Simulation summary

Ga2ZnCo9 (P4/mmm, #123) (biaxially strained by -1.5% in the (001) plane) was studied in DFT-PBEsol, where its strain normal to the (001) plane equals 2.367 %.